formula & system & method & remark & log10(k/s⁻¹) from the adsorbed state at 100 °C & log10(k/s⁻¹) from the adsorbed state at 200 °C & log10(k/s⁻¹) from the adsorbed state at 300 °C & log10(k/s⁻¹) from the adsorbed state at 400 °C \\
\hline
α-cristobalite SiO2(101) slab with 4.9 single Si–OH groups per square nanometer of surface & reaction O-AlMe2* + tBuOH → O-AlMe(OtBu)* + CH4 (co-reactant's ligand exchange; following O-H* + AlMe3 → O-AlMe2* + CH4; the grafted Al is bonded to one O and one OH of the surface), cell area 1.63 nm² & transition-state theory on HSE06-D3(BJ)//r2SCAN+rVV10 with a CCSD(T) cluster correction & r2SCAN+rVV10 missed its lab check on barriers & 0.3 & 2.9 & 4.6 & 5.8 \\